## YAu₈Al₄ in #139
Ziman's formula (on r2SCAN's electron-phonon coupling, with PBEsol's spin-orbit correction) results
temperature coefficient of the phonon-limited resistivity at 300 K (r2SCAN, with any spin-orbit correction): 0.345 % per K

## Mg5Hg3 in P63/mcm
r2SCAN meta-GGA results
minimum over directions of the r2SCAN phonon-limited resistivity ρ at 300 K: 12.48 micro-ohm cm
ρ_max/ρ_min over crystal directions in r2SCAN: 1.16
r2SCAN electron-phonon resistivity at 77 K in the Ziman approximation: 2.68 micro-ohm cm
phonon-limited temperature coefficient of resistivity α (r2SCAN, 300 K): 0.351 % per K
Drude momentum relaxation time at T = 300 K calculated with r²SCAN: 12.3 fs
r2SCAN plasma frequency: 5.37 eV

## CuHg in #63, no spin
r2SCAN meta-GGA results
heat of formation: 0.20 eV per atom

## Tl₂In in #139
optB86b-vdW results
heat of formation: 0.01 eV per atom

## Ba₃Bi₄O₁₂ in #25
r2SCAN meta-GGA results
heat of formation: -1.73 eV per atom

## CsNaSb in C2/m
r2SCAN+rVV10 results
volume: 41.0 Å^3/atom

## KYMg₄S₆ in #166
HSE06 hybrid DFT results
theoretical smallest direct band-gap energy Eg,dir: 4.05 eV
density ρ: 2.42 g/cm3
energy relative to the most stable decomposition products: 33 meV atom⁻¹

## MgIn₄P₄Te in #44
r2SCAN+rVV10 results
heat of formation: -0.45 eV per atom

## LiBa₂ReN₄ in #11
r2SCAN meta-GGA results
density ρ: 6.29 g/cm3
energy relative to the most stable decomposition products: -133 meV atom⁻¹
atomization energy per atom: 5.02 eV per atom

## perovskite-type CdVO₃
r2SCAN+U results
heat of formation: -2.02 eV per atom

## K₂TaSbO₆ in #123
r2SCAN meta-GGA results
heat of formation: -2.33 eV per atom

## Li₂Rh₃Al₅ in #87
DFT (PBEsol) results
volume: 13.3 Å^3/atom